Calculated properties

the reaction Rh(acac)(CO)2* + O* → Rh(CO)2* + CH3C(O)2CHC(CH3)O* on Rh(111), acac: acetylacetonate by harmonic transition-state theory on r2SCAN+rVV10//rev-vdW-DF2 (remark: the same calculation in rev-vdW-DF2 missed its lab check on barriers; a ligand is bound by another atom than usual; the saddle is only one stage's, and another may be higher; DFT didn't follow the whole path; the slab's lower magnetic state isn't used) => log10 of the site-normalized backward rate constant in s⁻¹ at unit coverages, 300 °C 7.9
Ru(hfac)(CO)2* → Ru(CO)2* + hfac* on the Ru(0001) surface, hfac: hexafluoroacetylacetonate by harmonic transition-state theory on r2SCAN+rVV10//rev-vdW-DF2 (remark: the same calculation in rev-vdW-DF2 missed its lab check on barriers; a ligand is bound by another atom than usual; the saddle has no imaginary mode on a rigid slab; the barrier may be too low, as DFT didn't follow the whole path) => log10 of the site-normalized backward rate constant in s⁻¹ at unit coverages, 300 °C 7.1
the reaction BH2OC(CF3)(CHC(CF3)(O))* → BHOC(CF3)(CHC(CF3)(O))* + H* on Ir(211) by harmonic transition-state theory on r2SCAN+rVV10//rev-vdW-DF2 (remark: the same calculation in rev-vdW-DF2 missed its lab check on barriers; the barrier may be far too high, as the path may not begin at the reactant's lowest pose) => log10 of the site-normalized backward rate constant in s⁻¹ at unit coverages, 300 °C 4.1
elementary step HCHO* → CH2* + O* on CO-covered Mo(110) with 12.5 preadsorbed CO per nm², 1.12 nm² surface supercell by harmonic transition-state theory on RPBE//rev-vdW-DF2 => log10 of the site-normalized backward rate constant in s⁻¹ at unit coverages, 300 °C -4.7